Calculated properties

trigonal Li2Ti3Pd2AuInAl2 [P3m1, No. 156] was studied in B3LYP, where its formation enthalpy equals -0.60 eV/atom.

The (211) surface of chalcopyrite ZnGeAs2 [I-42d] was studied in DFT-r2SCAN, where its specific surface energy equals 0.77 J/m2.

filled skutterudite BaRu4P12 was studied in DFT-r2SCAN, where its modulus of rigidity equals 105 GPa and its Young's modulus E equals 259 GPa.

tetragonal ordered Ta2.5Nb0.5Sn [P-4m2, No. 115] was studied in DFT-r2SCAN, where its formation enthalpy equals -0.11 eV/atom.

ZrNb5InSb [Pmm2] was studied in r2SCAN+rVV10, where its bulk modulus K equals 159 GPa.

hexagonal Ba2Ge [P-62m, No. 189] was studied in DFT-r2SCAN, where its net magnetization equals 0.00 μB/atom.

Within r2SCAN+rVV10, cubic ordered Hg0.25Cd0.75S [P-43m, No. 215] is found to have a modulus of rigidity of 15 GPa and a Young's modulus E of 42 GPa.

orthorhombic BaLaTi2O5N [Pmc21, No. 26] was studied in DFT-r2SCAN, where its formation enthalpy equals -3.19 eV/atom.

Within r2SCAN+rVV10, the (312) surface of TlVCl6 [C2/c] is found to have a specific surface energy of 0.24 J/m2.

Within r2SCAN+U, at 0 K, by one route, rhombohedral Zn3MoO6 [R3, No. 146] is found to have a spontaneous polarization of 89.3 μC/cm2.

tetragonal LiNiPdSb [P4/nmm, No. 129] was studied in r2SCAN, from the Fermi surface, where its direction-averaged plasma frequency equals 5.83 eV.

TiVTc2 [P4/mmm] was studied in anisotropic Eliashberg theory in r2SCAN, where its superconducting transition temperature from anisotropic Eliashberg theory in r2SCAN, including any correction for spin-orbit coupling equals 0.8 K.

tetragonal CsAlTe2 [I4/mcm, No. 140] was studied in r2SCAN+rVV10, where its bulk modulus K equals 21 GPa.

Ti2Ni2Cd [P4/mbm] was studied in DFT-r2SCAN, where its average volume per atom equals 14.5 Å³ per atom.

Within r2SCAN+rVV10, InSb2S4I [C2/m] is found to have a min ω_opt(Γ) of 42 cm-1, a highest phonon frequency at Γ with the non-analytical term correction of 298 cm-1 and a mean wavenumber of the polar vibrational modes of 59 cm-1.

orthorhombic Ir2Pt [Pnma, No. 62] was studied in DFT-r2SCAN, where its TDDFT reflectance at 58.4 nm equals 30.3 %, its TDDFT reflectance at 30.4 nm equals 3.52 %, its absorption length at 58.4 nm (TDDFT) equals 3.4 nm and its absorption length at 30.4 nm (TDDFT) equals 11.2 nm.

Within DFT-r2SCAN, hexagonal Sc4ZrP5 [P63/mmc, No. 194] is found to have a bulk modulus K of 109 GPa.

Within DFT-r2SCAN, trigonal Co2Al4O9 [P-3c1, No. 165] is found to have a volumetric mass density of 4.82 g cm⁻³, an E_compound − E_competing phases of 23 meV/atom and an E_coh per atom of 5.92 eV/atom.

trigonal Al8C5S2 [P-3m1, No. 164] was studied in DFT-HSE06, where its calculated direct band gap equals 2.85 eV, its volumetric mass density equals 2.66 g cm⁻³ and its E_compound − E_competing phases equals 16 meV/atom.

Within DFT-r2SCAN, rhombohedral TiTa4Fe6Sb5 [R3m, No. 160] is found to have a formation enthalpy of -0.14 eV/atom.

Within AMSET without the carriers' screening of phonons (r2SCAN's bands fitted to HSE06's, with spin-orbit coupling), Ca2Pb [Pnma] (temperature: 600, bands: hse06, carriers: electrons, doping: 19) is found to have a Seebeck coefficient calculated with AMSET at 600 K and an electron concentration of 10¹⁹ cm⁻³ of -305 μV K⁻¹.

Within r2SCAN+U, MnFe2TiO6 [Pna21] is found to have a site magnetic moment (max.) of 4.04 Bohr magnetons, a Js of 0.00 T and a lowest energy among non-FM spin configurations, referenced to FM of -184 meV per magnetic atom.

Within DFT-r2SCAN, monoclinic ordered Ga0.75Al0.25 [Cm, No. 8] is found to have an average volume per atom of 19.3 Å³ per atom.

hexagonal YHf2N [P63/mmc, No. 194] was studied in DFT-r2SCAN (remark: the magnetic order is undecided), where its site magnetic moment (max.) equals 0.36 Bohr magnetons, its Js equals 0.19 T and its magnitude of the spin polarisation of the Fermi-level density of states equals 13 %.

Within DFT-r2SCAN, monoclinic La2YWO3N3 [P21, No. 4] is found to have a net magnetization of 0.00 μB/atom.

Within G0W0 with spin-orbit coupling, cubic K2Sn2O3 is found to have a calculated Eg of 2.37 eV.

Within DFT-r2SCAN, tetragonal CsSrLaNi6P6 [P4/nmm, No. 129] is found to have a calculated Eg of 0.00 eV.

Within DFT-HSE06, orthorhombic LuBeCrO4 [Pnma, No. 62] is found to have a calculated direct band gap of 4.94 eV and a calculated E_gap with SO coupling of 4.76 eV.

the (10-12) trigonal CaMg2P2 surface [P-3m1, No. 164] was studied in DFT-r2SCAN, where its specific surface energy equals 0.88 J/m2.

tetragonal KNaCaCuO2 [I-4m2, No. 119] was studied in DFT-r2SCAN, where its modulus of rigidity equals 24 GPa and its Young's modulus E equals 63 GPa.

Within r2SCAN+U, monoclinic Cu2Ta4O11 [C2/c, No. 15] is found to have a volumetric mass density of 8.17 g cm⁻³.

Within DFT-r2SCAN, HfTiGeO6 [P21/c] is found to have a volumetric mass density of 7.18 g cm⁻³, an E_compound − E_competing phases of 34 meV/atom and an E_coh per atom of 6.51 eV/atom.